Computed values

Crystal, Case, Theory, Remark, Result
alpha-quartz silica, "S_{O}–Oᵢ center, charge 0, C1 symmetry, local vibrational mode: the only one, mainly a stretch of Si-O, in a phonon gap", PBEsol at r²SCAN's lattice, "its lab check passed, but had no case like this", harmonic wavenumber 926 cm-1
Ba-doped polar orthorhombic HfO₂ (Pca2₁) with Ba on 3.12% of cation sites and charge-compensating vacancies on 1.56% of O sites, "(111) thin film, in-plane biaxial strain -3%, one Hf₃₁BaO₆₃ quasirandom supercell, homogeneous ferroelectric switching along the Pbcm path in which O²⁻ penetrates the cation planes", HSE06 on r²SCAN+rVV10 geometries, -, calculated band gap (at the transition state) 5.24 eV